DFT results

Task: estimate the r2SCAN result for a zinc-on-niobium substitution (ZnNb) in D022 NbPd₃ (I4/mmm, no. 139) (on 1 of 9 sublattice sites).
Answer: a 3.908 Å, lattice constant c 7.966 Å, avg. dopant–NN distance (12 neighbors) 2.791 Å and per-atom volume change ΔV/V0 -0.402 %

Task: estimate the LDA result for FeCo₆Ge (P6̄m2, no. 187).
Answer: electronic density of states near the Fermi level (within about 0.4 eV) 1.422 states/eV per atom, spin polarisation of the electronic states near the Fermi level -30.39 % and largest local magnetic moment (spin contribution) 2.268 Bohr magnetons

Q: What does LDA give for a neutral vacancy on the antimony sublattice (VSb) in Y₈Sb₃PTe₄ (R3̄m, no. 166) (32 atoms per supercell)?
A: The electronic density of states near the Fermi level (within about 0.4 eV) is 0.466 states/eV per atom.

Task: estimate the LDA result for a neutral indium-on-titanium antisite defect (InTi) (11-fold site) in Ti₅InGa₂ (I4/mcm, no. 140) (32 atoms per supercell).
Answer: electronic density of states near the Fermi level (within about 0.4 eV) 1.180 states/eV per atom

Task: estimate the LDA result for the (11-20) surface of CdS (R3m) (6.2 Å film).
Answer: computed direct band gap 1.767 eV
As measured, bulk CdS (wurtzite, P63mc) has a band gap of 2.42 eV (at Γ).

Task: estimate the r2SCAN result for a platinum-on-palladium substitution (PtPd) (next to 6 Ag, 4 Pd and 2 Sn) in Pd₃Ag₂Sn (P2/m, no. 10) (on 1 of 12 sublattice sites).
Answer: electronic density of states near the Fermi level (within about 0.4 eV) 0.312 states/eV per atom

Task: estimate the SG4 result for a (100)-oriented SrCu₂SiS₄ surface (I4̄2m, no. 121) (slab thickness = 12.3 Å) (remark: doubtful: it includes the strain energy of another functional's geometry).
Answer: surface formation energy 0.41 J m⁻²

Q: What does HSE06 give for BaIrPtO6 (P312)?
A: The a is 5.242 Å, the lattice constant c is 5.742 Å, the calculated density is 7.540 g cm⁻³, the mean NN distance is 2.016 Å and the separation of the closest pair of atoms is 1.926 Å.